| Formula | Space group | Case | Functional | Remark | Magnetization M [μ_B/atom] |
|---|---|---|---|---|---|
| CrTe2I | No. 12 | - | rVV10 | - | 0.75 |
| Ca3NiMnO6 | No. 167 | - | mBJ | not the ground state | 0.45 |
| HfZrVS6 | Cm | sheet, 2 layers | LDA | - | 0.11 |
| SrCrF6(11-20) slab | No. 166 | slab thickness = 10.7 Å | r²SCAN | doubtful: two programs disagree under PBEsol | 0.25 |
| Fe3Co2Pt4Ni(110) slab | No. 25 | slab thickness = 8.6 Å | HSE | - | 1.65 |
| wurtzite manganese monoselenide(10-10) slab | - | slab thickness = 10.8 Å | r²SCAN | not the ground state | 2.50 |
| Zr2VTe4(110) slab | No. 12 | slab thickness = 11.2 Å | HSE | - | 0.34 |
| ScAu | - | (110)-oriented film, t ≈ 14 Å, outermost Sc atoms replaced with Mn | MS-PBEl | - | 0.79 |
| CoRh2Te4 | - | (001)-oriented film, around 12 Å in thickness, indices relative to the ordered structure's axes | HSE | - | 0.21 |
| WCo2Ni | - | (100)-oriented film, ~9 Å thick ({110} of the parent tetragonal lattice), outermost Co replaced by Fe | GGA-PBEsol | - | 0.52 |
| Co2ZnSi | - | (110) film, about 11 Å thick (on the ordered crystal's own axes), with Fe for the outermost Co | GGA-PBEsol | - | 0.29 |
| Nb2Co3Sn(10-10) slab | No. 194 | slab thickness = 4.3 Å | HSE | - | 1.05 |
| ZrNbFeCo3 | No. 160 | - | mBEEF | doubtful | 0.70 |
| Ti2ZrMoSe8 | C2/m | - | vdW-DF-C09 | - | 0.10 |
| Cs2LiCrBr6 | P-3m1 | - | BLYP | - | 0.30 |
| Y2FeC2 | No. 12 | - | r²SCAN | - | 0.32 |
| rock-salt uranium monoantimonide(001) slab | - | slab thickness = 12.2 Å | PBEsol+SOC | - | 1.16 |
| dicesium uranium hexabromide (Cs2UBr6) | No. 225 | (111) facet, slab thickness = 6.4 Å | MGGAC | - | 0.22 |
| Ni5Cu2Au2 | No. 71 | - | WC | - | 0.22 |
| Mn3FeSn2F12 | No. 5 | - | GGA-PBEsol | - | 1.06 |
| Y2RuCo(110) slab | No. 225 | slab thickness = 7.1 Å | HSE | - | 0.41 |
| U2Ni2Sn | P4/mbm | - | LDA | - | 0.30 |
| Ti5CrN6(010) slab | No. 12 | slab thickness = 8.9 Å | GGA-PBEsol | not the ground state | 0.15 |
| MnFeCo20Ni2 | Amm2 | - | GGA-PBEsol | doubtful | 1.29 |